Computed values

compound  symmetry  case  theory  remark  result
amorphous InGaZnO_x (In/Ga/Zn molar ratio 1/3/2)  -  O atom (bonded to 1 In and 3 Zn; 3.33 Å from the defect) at an O vacancy (charge +2; the missing O was bonded to 2 In, 1 Ga and 1 Zn; nearest metals Ga at 2.1 Å, In at 2.3 Å, Zn at 2.5 Å, In at 2.7 Å and Ga at 3.6 Å)  LAK on r2SCAN geometries  such values missed their lab check; a learned potential made the glass; includes a lasting rearrangement of the glass; the sign means little, as η is near 1  nuclear quadrupole coupling constant C_Q of ¹⁷O -1.69 MHz
monoclinic hafnium oxide  #14  substitutional technetium impurity at the hafnium site, lowest-energy configuration for each charge state  r2SCAN  the supercell may bias an open shell's anisotropy; not checked against measurements  minimum principal component of the elastic dipole tensor, charge state -1, Fermi level at the valence band maximum (positive for expansion) -4.8 eV; intermediate principal double-force moment of the defect (elastic dipole, positive = expansive), charge -1, Fermi level at the top of the valence band 1.8 eV; most positive principal value of the elastic dipole tensor for charge state -1, Fermi level pinned at the VBM (positive for an expansive defect) 5.6 eV
Ge  Fd-3m  under a constant hydrostatic pressure of 4 GPa, in tension along [111], other stresses relaxed, stress and strain counted from the hydrostatic state  RPBE  not checked against measurements  ideal tensile strength σ_ideal at the first Cauchy stress maximum 14.7 GPa; critical engineering strain εc at peak tensile stress 20 %
wurtzite-structure AlN containing 4.17 at.% calcium and 4.17 at.% hafnium relative to total cations  -  relaxed lattice parameters and positions (zero stress), one Al44Ca2Hf2N48 SQS, no configurational averaging  r2SCAN+rVV10  this method missed its lab check  high-frequency dielectric constant perpendicular to the c axis 4.39; high-frequency dielectric constant parallel to the c axis 4.60
amorphous InGaZnO4 of low density (5.53 g/cm³)  -  Zn atom (neighbours O at 1.88, 2.01, 2.02 and 2.06 Å; nearest metal Ga at 2.81 Å), defect-free, quenched sample 4  HSE06 ΔSCF on r2SCAN geometries  not checked against measurements; a learned potential made the glass  Zn 2p XPS binding energy shift vs. the mean over Zn atoms in the defect-free film -0.02 eV
diamond cubic Si  Fd-3m  Te on Si's site next to interstitial O, charge +1, Cs symmetry, local vibrational mode: the highest of 2, an asymmetric Si-O-Si stretch  HSE06 at r2SCAN's lattice  -  harmonic vibrational frequency (64-site supercell, single k-point) 1141 1/cm
tetragonal Ni4 Sn2 Sr1  #140  r2SCAN-relaxed structure  r2SCAN with spin–orbit coupling + Boltzmann transport with a constant mean free path  the same calculation in r2SCAN missed its lab check  ordinary RH at 295 K (H ∥ a, low-field limit, negative if electron-like) 0.040 ×10⁻¹⁰ m³/C; initial slope dρ_H/dB of the ordinary Hall resistivity at 295 K for B ∥ c (negative if electron-like) -2.21 ×10⁻¹⁰ m³/C; low-field ordinary Hall constant at 295 K, averaged over field directions (positive if hole-like) -0.712 ×10⁻¹⁰ m³/C
interstitially incorporated Ru in amorphous HfSiO4  -  net charge 0, mean of per-cell minimum-energy sites  PBEsol on r2SCAN geometries  not checked against measurements; a learned potential made the glass  solution energy relative to bulk Ru 4.15 eV; solution energy with a gas-phase Ru atom as reference -3.62 eV
amorphous In-Ga-Zn oxide (In:Ga:Zn = 2:1:3)  -  O atom (of a hydroxyl; neighbours Zn at 1.98 Å (which has 4 O), In at 2.16 Å (5 O), Zn at 2.33 Å (4 O); H at 1.014 Å; 1.01 Å from the defect) at an O vacancy holding two H (charge +2; as one H on metal and a hydroxyl; the missing O was bonded to 1 In and 2 Zn; nearest metals Zn at 1.9 Å, In at 2.2 Å, Zn at 2.4 Å, In at 3.1 Å and Zn at 3.6 Å)  HSE06 on r2SCAN geometries  such values missed their lab check; a learned potential made the glass  nuclear quadrupole coupling constant C_Q of ¹⁷O -3.68 MHz; asymmetry parameter of the nuclear quadrupole interaction 0.67
AlMe2Cl adsorbed on bare monoclinic ZrO2(001)  -  coverage 0.93 per nm², reacted: split into AlC2H6 (on O) and Cl (on Zr), 1 Al-Cl bond opened  rev-vdW-DF2//r2SCAN+rVV10  not checked against measurements; counts from the monomer, though the vapour can be largely dimers; the surface is metastable, as it has a lower form; other products may be lower  energy of reactive adsorption from the gas phase, negative for exothermic adsorption -3.46 eV
p(2×2)-O/Ir(111) (0.25 ML, fcc hollow)  -  C atom (in C4H10AlO; bonded to 3 H and C; C-C 1.52 Å) of reacted AlMe2(OiPr) (split into C4H10AlO (on Ir and O) and CH3 (on O)), surface coverage 0.98 nm⁻²  r2SCAN ΔSCF on r2SCAN+rVV10 geometries  its lab check passed, but had no case like this; other products may be lower  binding energy Eb of the carbon 1s level with respect to the Fermi energy after calibration to one experimental line 284.16 eV
hexagonal ruthenium  #194  interstitial hydrogen diffusion  r2SCAN  this method missed its lab check on activation energies  activation barrier for 3D migration neglecting zero-point vibrational energy 0.67 eV; ZPE-corrected migration barrier for 3D diffusion 0.72 eV